First-principles data

When SrAu2 [Imma] is calculated with r2SCAN, the unscreened plasma energy of free electrons is 4.73 eV, the least unscreened plasma energy over polarisations is 3.92 eV, the lowest plasmon is 7.24 eV, the sunlight absorbed by an opaque piece is 46 %, the daylight through a 10 nm film is 35 % and the width of hyperbolic range is 0.00 eV. We ran r2SCAN on Ru2TaSn [I4/mmm] and found that its unscreened plasma energy of free electrons is 3.38 eV, its least unscreened plasma energy over polarisations is 1.97 eV, its lowest plasmon is 21.20 eV, its sunlight absorbed by an opaque piece is 52 %, its daylight through a 10 nm film is 19 % and its width of hyperbolic range is 0.00 eV. We ran r2SCAN on PdCu2Ga2 [C2/m] and found that its unscreened plasma energy of free electrons is 7.14 eV, its least unscreened plasma energy over polarisations is 6.16 eV, its lowest plasmon is 15.79 eV, its plasmonic quality −ε1/ε2 at 633 nm is 0.63, its sunlight absorbed by an opaque piece is 30 % and its daylight through a 10 nm film is 29 %. When HfZr3Ir2 [Pmc2_1] is calculated with r2SCAN, the unscreened plasma energy of free electrons is 3.09 eV, the least unscreened plasma energy over polarisations is 2.71 eV, the lowest plasmon is 14.58 eV, the sunlight absorbed by an opaque piece is 48 %, the daylight through a 10 nm film is 25 % and the width of hyperbolic range is 0.00 eV.